Calculated properties

Mo6Mg2GdNaO16 [P3m1] by r²SCAN+U => formation energy -2.27 eV/atom
BiAlPd2 [P4/nmm] by DFT-r2SCAN => formation energy -0.55 eV/atom
Y2RhGe6 [Cmce] by DFT-r2SCAN => formation energy -0.65 eV/atom
SnSr23Si8O40 [P4] by DFT-r2SCAN => formation energy -3.15 eV/atom
WHf2Sc6C8 [Cm] by DFT-r2SCAN => formation energy -0.67 eV/atom
Mg2V2O7 [C2/c] by DFT-r2SCAN => formation energy -2.77 eV/atom; vs observed: Mg2V2O7 (triclinic, P-1): formation enthalpy -2835.9 kJ/mol, or -2.672 eV/atom (298 K)
MnPbO3 [P6_3mc] by r²SCAN+U => formation energy -1.61 eV/atom
VHgNaO4 [Imma] by r²SCAN+U => formation energy -1.79 eV/atom
NaSr2YMg8N8 [C2/m] by DFT-r2SCAN => formation energy -0.88 eV/atom
TiScN [P-3m1] by DFT-r2SCAN => formation energy -1.39 eV/atom
Bi4Ti3CsSe [P6/mmm] by r²SCAN+rVV10 => formation energy -0.52 eV/atom
Sc2Au4PtMgO8 [C2/m] by DFT-r2SCAN => formation energy -1.73 eV/atom